Computed values

A surface Hf atom (bonded to 3 O and 4 F, and to I of the adsorbate; 2.3 Å below the adsorbate-free surface's top heavy atom) beside intact adsorbed HfI4 on fluorinated m-HfO2(-111) slab with 18.3 F atoms per nm² of surface (adsorption density 0.76 nm⁻²) was studied in r2SCAN ΔSCF on r2SCAN+rVV10 geometries (remark: its lab check passed, but had no case like this; the surface is metastable, as it has a lower form; its calibration, in a metal, may not carry over; at best metastable, as a reacted form is lower; a bond of the surface opens; less sure, as electrons probably drifted into a level that the hole pulls down; less sure for a transition metal in a compound), where its core-level Hf 4f7/2 binding energy (from the vacuum level of the adsorbate-free surface, calibrated to one measured line) equals 24.43 eV.